Formula & Space group & Case & Theory & Remark & Result \\
\hline
HfSnPt2Se8 & P2/m & Cr substituting for Pt (site 2 of 2), 1 in 4 & vdW-DF2 & doubtful: the moment doesn't fit the electron count, so bands are partly filled on this k-mesh & net spin moment of the cell 2.836 μB; largest spin moment on one atom 2.850 μB \\
PdAuAg4 (100) surface & C2/m, #12 & 8.5 Å film & r²SCAN & - & density of states within about 0.2 eV of the Fermi level 0.293 states/eV per atom \\
MgZrNi2Bi2 (110) surface & I-42d, #122 & 6.6 Å film & r²SCAN+rVV10 & - & work function 4.0 eV \\
Ba3In3Ga2 & P63/mmc, #194 & neutral nitrogen in an interstitial position, 32-atom cell & HSE & - & density of states within about 0.4 eV of the Fermi level 0.384 states/eV per atom \\